Computed values

r2SCAN meta-GGA gives Rh3ScO6 in Pca21, #29 a formation energy of -1.6 eV atom⁻¹.
r2SCAN+rVV10 gives NaCl-type yttrium(III) phosphide a formation energy of -1.9 eV atom⁻¹. When it is measured, the formation enthalpy is -73.7 kcal/mol (NaCl type).
r2SCAN meta-GGA gives HfGaScO5 in Pnma, #62 a formation energy of -3.2 eV atom⁻¹.
r2SCAN+U gives TiTc2O6 in Pbcn a formation energy of -2.2 eV atom⁻¹.
r2SCAN meta-GGA gives Ni5MgSc in R-3m, #166 a formation energy of -0.3 eV atom⁻¹.
r2SCAN+rVV10 predicts that PdSr2O3 in Immm, #71 has a formation energy of -2.3 eV atom⁻¹.
r2SCAN+rVV10 gives ScCa2AsS2 in P3m1, #156 a formation energy of -2.2 eV atom⁻¹.
r2SCAN+U+rVV10 predicts that NiZnSb2O5 in P1, #1 has a formation energy of -1.4 eV atom⁻¹.
r2SCAN+rVV10 predicts that BiFe in P-1, #2 has a formation energy of 0.1 eV atom⁻¹.
DFT (PBEsol) predicts that Ba2Ti5O9 in P4/mmm has a formation energy of -3.0 eV atom⁻¹.
r2SCAN+rVV10 predicts that MoCoNiS4 in I-42d, #122 has a formation energy of -0.7 eV atom⁻¹.
r2SCAN+rVV10 predicts that GaHg5P2O in Pna21, #33 has a formation energy of -0.4 eV atom⁻¹.
r2SCAN meta-GGA gives Nb3U in P21/m, #11 a formation energy of 0.0 eV atom⁻¹.
HSE06 hybrid DFT predicts that RuZnY2O6 in P21/m, #11 has a formation energy of -2.5 eV atom⁻¹.
r2SCAN+rVV10 gives YIF8 in P21, #4 a formation energy of -2.8 eV atom⁻¹.
r2SCAN meta-GGA predicts that WNbAlMgN4 in Pmma, #51 has a formation energy of -1.2 eV atom⁻¹.
r2SCAN meta-GGA predicts that aluminium orthophosphate (AlPO4) in Pm, #6 has a formation energy of -2.8 eV atom⁻¹. In experiments on AlPO4 (phase not stated), the formation enthalpy is -1733.8 kJ/mol (single crystal, 298 K).
r2SCAN+U predicts that Mg5V3O8 in Amm2 has a formation energy of -2.7 eV atom⁻¹.
r2SCAN meta-GGA predicts that Fe4Mn in Fmmm, #69 has a formation energy of 0.1 eV atom⁻¹.
r2SCAN+rVV10 predicts that PtSi2As4 in R-3m, #166 has a formation energy of -0.2 eV atom⁻¹.
r2SCAN+rVV10 gives PtOF2 in C2/m, #12 a formation energy of -1.1 eV atom⁻¹.
r2SCAN+rVV10 predicts that Ir2SnO7 in P21/c, #14 has a formation energy of -1.1 eV atom⁻¹.
r2SCAN meta-GGA gives BeMn6Nb6Si3As2 in P3, #143 a formation energy of -0.5 eV atom⁻¹.
r2SCAN+rVV10 predicts that Ir2Sb3O4 in P21/c, #14 (NM calculation) has a formation energy of -0.9 eV atom⁻¹.
r2SCAN meta-GGA predicts that GaLaCa3Sb4 in Immm, #71 has a formation energy of -1.0 eV atom⁻¹.
r2SCAN meta-GGA predicts that TaSi in Pnma, #62 has a formation energy of -0.3 eV atom⁻¹.
r2SCAN meta-GGA predicts that Ti2CaTe5 in P4/mmm, #123 has a formation energy of -0.8 eV atom⁻¹.
r2SCAN meta-GGA gives YScZrO5 in P31m a formation energy of -3.8 eV atom⁻¹.
r2SCAN meta-GGA gives CuHgSe2O6 in P21/c, #14 a formation energy of -0.7 eV atom⁻¹.
r2SCAN+rVV10 gives RhSiSb in P1 a formation energy of -0.5 eV atom⁻¹.
r2SCAN meta-GGA gives Sc3SrAs3 in P21/m, #11 a formation energy of -1.3 eV atom⁻¹.
r2SCAN meta-GGA gives Ga2Fe in I4/mmm, #139 a formation energy of 0.1 eV atom⁻¹.